At the DFT-r2SCAN level, Sc3Co7B2 (space group R-3m) shows a ρ_calc of 6.59 g/cm3, a formation energy with respect to competing phases of 30 meV/atom, an E_coh of 5.12 eV/atom and a density of states at the Fermi level of 0.46 per eV per atom.
According to DFT-r2SCAN, Y4NiS3 (space group P2/c) has a net spin moment of 0.00 μ_B/atom.